Simulation summary

Calculations on SnAu4In3 in Im-3m with DFT (r2SCAN) yield a ρ of 12.33 g/cm3, a mean NN distance of 3.013 Å, an a-axis lattice constant of 6.959 Å and an In-site bond length averaged over the 8 nearest neighbours of 3.013 Å.
With GAM, we obtain for ThHfCl8 in I-4m2 (+1% biaxial strain in the (110) plane) an average ε∞ of 3.938 and a n_avg (long-wavelength limit, mean over directions) of 1.984.
With hybrid DFT (HSE06), we obtain for AlGaB2N4 in Pm (+3% biaxial strain in the (010) plane) a cell volume per atom of 8.5 Å³/atom.
Calculations on CeNaSe2 in R-3m with DFT (r2SCAN) yield a lowest ω_opt(Γ) (< 0 if imaginary) of 108.5 cm-1.
With DFT (r2SCAN), we obtain for BaIn2 in Imma (+0.75% biaxial strain in the (001) plane) a largest Ba–ligand distance in the first coordination shell of 4.413 Å and a strain perpendicular to the (001) plane of -0.624 %.
With EAM (force field), we obtain for AgCu5 in Pmmm a cell volume per atom of 13.1 Å³/atom.
With hybrid DFT (HSE06), we obtain for Sc6SiGe2Se3 in C2/m a cell volume per atom of 20.8 Å³/atom.
With DFT-LDA, we obtain for ZnCd3S4 in P-43m a calculated electronic band gap of 1.00 eV.
With DFT (r2SCAN), we obtain for C2H3AuClN in P2_1/m (remark: doubtful: it includes the strain energy of another functional's geometry) a ΔEf of -0.11 eV atom⁻¹.
Calculations on HfSi7 in Fm-3m with DFT-LDA yield a cell volume per atom of 14.6 Å³/atom.
With PET-OMat-S (machine-learned potential), we obtain for AlGa2InN2As2 in Pm (at 2 GPa) a lowest ω_opt(Γ) (< 0 if imaginary) of 55.65 cm-1.
Calculations on Al2In3P2Sb3 in R3m (on the lattice of In3Ga2P2Sb3) with DFT (PBEsol) (remark: without LO-TO splitting) yield a top zone-centre optical mode of 332 cm-1.
Calculations on IrLiNa2Br6 in P-3m1 with PET-OMat-S (machine-learned potential) yield a lowest ω_opt(Γ) (< 0 if imaginary) of -46.70 cm-1.
With PET-OMAD-S (machine-learned potential), we obtain for Ru4SrBaGe2AsP in Amm2 a cell volume per atom of 19.2 Å³/atom.
With DFT (r2SCAN), we obtain for RuTaP in F-43m (remark: without LO-TO splitting) a top zone-centre optical mode of 286 cm-1.
Calculations on AuGaO3 in Cmmm with MS2 yield a calculated electronic band gap of 1.50 eV.